| Compound | Space group | Case | Functional | Remark | Result | experimental value |
|---|---|---|---|---|---|---|
| ordered Ga0.8Al0.2As(100) surface | I-4, tetragonal | 18.0 Å thick film | HSE06@PBE | - | calculated band gap 1.48 eV | Ga0.8Al0.2As (alloy, F-43m): band gap = 1.7 eV (film, host layers of quantum well solar cell) |
| MoNbSe4 | Cm, monoclinic | two-dimensional structure, layer number N = 1 | r2SCAN+rVV10 | - | work function Φ 5.66 eV | - |
| AsGaInP(11-20) surface | P3m1, trigonal | 4.1 Å thick film | DFT-PBEsol | - | specific surface energy 0.45 J m⁻² | - |
| B2 CuPd(110) surface | Pm-3m, cubic | 12.8 Å thick film | DFT (r2SCAN) | doubtful | electronic density of states near the Fermi level (within about 0.2 eV) 0.641 states/eV per atom | - |
| ordered Mg0.25Zn0.75O | Pm, monoclinic | - | DFT (r2SCAN) | - | average bond length from Zn to its 4 closest atoms 1.978 Å | - |
| theta-alumina | - | N substitutional on O (N_O) (site 2 of 3), dopant: N, 5.56% | PBE+D4 | - | net spin magnetisation per cell 1 μ_B; max. atomic spin moment ms 0.886 μ_B | - |
| rutile-type ZrO2 | P42/mnm | (001) surface, 9.7 Å film | hybrid DFT (HSE06) | - | CBM depth below vacuum 1.65 eV | ZrO2 (phase not stated): electron affinity = 2.5 eV |
| PtGa | P213 | - | DFT-PBEsol | - | volume per atom 14.7 Å³/atom | - |